According to PBEsol ΔSCF on r²SCAN+rVV10 geometries, a surface Hf atom (bonded to 6 O, and to Cl of the adsorbate; 1.3 Å below the adsorbate-free surface's top heavy atom; one of 4 alike) beside reacted GeCl4 (split into Cl3Ge (on Hf and O) and Cl (on Hf)) on clean monoclinic HfO2(-111) surface (coverage = 0.76/nm2) (remark: its lab check passed, but had no case like this; other products may be lower; less sure for a transition metal in a compound) has a core-level Hf 4f7/2 binding-energy shift (relative to the substrate's own line) of 0.10 eV.
At the PBEsol ΔSCF on r²SCAN+rVV10 geometries level, a Hf atom (in C9H17HfN2; bonded to 2 N and 5 C, and to 2 N of the surface) of reacted HfCp(NMe2)3 (split into C9H17HfN2 (on Al and N) and C2H6N (on Al)) on pristine AlN (10-10) facet (coverage = 0.59/nm2) (remark: not checked against measurements; other products may be lower; less sure, as electrons probably drifted into a level that the hole pulls down; less sure for a transition metal in a compound) shows a core-level Hf 4f7/2 binding-energy shift (relative to Hf bonded to 3 N and 5 C in gaseous HfCp(NMe2)3) of 1.15 eV.